Within r2SCAN+U shifted to the HSE06 gap, Cr2WF8 in P-1, No. 2 is found to have an index of refraction at 589 nm along a principal axis tilted 22° from a of 1.60, a refractive index at 589 nm at 21° to the c axis of 1.69 and a n(589 nm) at 32° from the b axis of 1.77.
Within r2SCAN shifted to the HSE06 gap, Li3Sc3SiS8 in R-3m, No. 166 is found to have an ordinary index n_o at 589 nm (E ⊥ c) of 2.74 and a refractive index along the c axis at 589 nm of 2.45.
Within r2SCAN+U shifted to the HSE06 gap, NaCoPaO4 in Imma, No. 74 is found to have a refractive index n_a at 589 nm of 1.84, a b-axis refractive index at 589 nm of 2.00 and a refractive index along the c axis at 589 nm of 1.98.
Li2Pb3NpSe6 in C2/m, No. 12 was studied in r2SCAN+rVV10 shifted to the HSE06 gap, where its index of refraction at 589 nm along a principal axis tilted 9° from a equals 3.28, its n(589 nm) at 21° from the b axis equals 3.41 and its refractive index at 589 nm at 29° to the c axis equals 3.53.
NaCuSe in P4/nmm, No. 129 was studied in r2SCAN shifted to the HSE06 gap, where its ordinary index n_o at 589 nm (E ⊥ c) equals 2.68 and its refractive index along the c axis at 589 nm equals 2.86.
BaPbBr2F2 in P4mm was studied in r2SCAN shifted to the HSE06 gap with spin–orbit coupling, where its ordinary index n_o at 589 nm (E ⊥ c) equals 2.11 and its refractive index along the c axis at 589 nm equals 2.02.
TlAgThCl6 in P-31c, No. 163 was studied in r2SCAN+rVV10 shifted to the HSE06 gap, where its ordinary index n_o at 589 nm (E ⊥ c) equals 1.83 and its refractive index along the c axis at 589 nm equals 1.82.
Within r2SCAN shifted to the HSE06 gap, LaHfTaO6 in P-31c is found to have an ordinary index n_o at 589 nm (E ⊥ c) of 2.05 and a refractive index along the c axis at 589 nm of 1.97.